{"formula": "sodium actinium yttrium sulfide Na₂AcYS₄", "sg": "P2/m", "case": "neutral actinium vacancy, 32-atom cell", "xc": "HLE16", "net spin moment of the cell [μB]": 2.999, "largest spin moment on one atom [μB]": 0.366}
{"formula": "Lu₂GeSiO₇", "sg": "Cm", "case": "neutral lutetium vacancy, 33-atom cell", "xc": "BLYP+D3", "net spin moment of the cell [μB]": 3, "largest spin moment on one atom [μB]": 0.577}
{"formula": "Ca8AuBi5", "sg": "I-4", "case": "neutral Bi vacancy (site 1 of 2), 28-atom cell", "xc": "PBEsol", "remark": "doubtful", "net spin moment of the cell [μB]": 0.245, "largest spin moment on one atom [μB]": 0.017}
{"formula": "gallium aluminum nitride Ga₂AlN₃", "sg": "P-4m2", "case": "neutral gallium vacancy (site 2 of 3), 48-atom cell", "xc": "r2SCAN+D4", "net spin moment of the cell [μB]": 1.008, "largest spin moment on one atom [μB]": 0.222}
{"formula": "ordered Sr₀.₅Ca₀.₅S₀.₅Se₀.₅", "sg": "R3m", "case": "neutral calcium vacancy, 28-atom cell", "xc": "r2SCAN+D4", "remark": "doubtful: the moment doesn't fit the electron count, so bands are partly filled on this k-mesh", "net spin moment of the cell [μB]": 1.804, "largest spin moment on one atom [μB]": 0.318}
{"formula": "GaAl₅P₃Sb₃", "sg": "Pmm2", "case": "neutral gallium-on-phosphorus antisite defect (site 2 of 2), 24-atom cell", "xc": "rev-vdW-DF2", "remark": "doubtful", "net spin moment of the cell [μB]": 0.297, "largest spin moment on one atom [μB]": 0.045}
{"formula": "Cs₂ZrI₃Cl₃", "sg": "Fmm2", "case": "substitutional tellurium on the chlorine site (site 2 of 2), 8.33% Te", "xc": "SOGGA", "net spin moment of the cell [μB]": 1.001, "largest spin moment on one atom [μB]": 0.364}
{"formula": "Cd4ZnS5", "sg": "I-4", "case": "As substituting for S (next to 4 Cd), 1 in 15", "xc": "WC", "remark": "doubtful: the moment doesn't fit the electron count, so bands are partly filled on this k-mesh", "net spin moment of the cell [μB]": 0.855, "largest spin moment on one atom [μB]": 0.160}
{"formula": "Cs3MnH5", "sg": "I4/mcm", "case": "neutral Li interstitial, 36-atom cell", "xc": "PBEsol", "net spin moment of the cell [μB]": 19, "largest spin moment on one atom [μB]": 3.365}
{"formula": "TiSn₂S₂Se₄", "sg": "P-3m1", "case": "substitutional iodine on the selenium site (next to 3 Ti), 1 in 16", "xc": "rVV10", "remark": "doubtful: the moment doesn't fit the electron count, so bands are partly filled on this k-mesh", "net spin moment of the cell [μB]": 0.719, "largest spin moment on one atom [μB]": 0.184}
{"formula": "magnesium nickel oxide MgNiO₃", "sg": "R-3", "case": "neutral oxygen vacancy, 40-atom cell", "xc": "PBEsol", "net spin moment of the cell [μB]": 2, "largest spin moment on one atom [μB]": 0.613}
{"formula": "brownmillerite Ca₂Al₂O₅", "case": "substitutional tungsten on the aluminum site (4-fold site), 1 in 8", "xc": "r2SCAN+rVV10", "net spin moment of the cell [μB]": 1, "largest spin moment on one atom [μB]": 0.399}
{"formula": "gallium fluoride GaF₃", "sg": "Cmcm", "case": "neutral fluorine vacancy (site 2 of 4), 24-atom cell", "xc": "OFR2", "net spin moment of the cell [μB]": 1, "largest spin moment on one atom [μB]": 0.165}
{"formula": "Li₄Ca₃Si₂N₆", "sg": "C2/m", "case": "neutral lithium vacancy, 30-atom cell", "xc": "PBEsol", "remark": "doubtful", "net spin moment of the cell [μB]": 0.399, "largest spin moment on one atom [μB]": 0.038}
{"formula": "intermetallic MnFe₂Al", "sg": "F-43m", "case": "neutral aluminum vacancy, 32-atom cell", "xc": "r²SCAN", "remark": "doubtful: the cell may not be fully relaxed", "net spin moment of the cell [μB]": 17.73, "largest spin moment on one atom [μB]": 3.368}
{"formula": "barium lanthanum tantalum oxide Ba₂LaTaO₆", "sg": "C2/m", "case": "substitutional strontium on the lanthanum site, 1 in 4", "xc": "PBEsol", "net spin moment of the cell [μB]": 0.925, "largest spin moment on one atom [μB]": 0.060}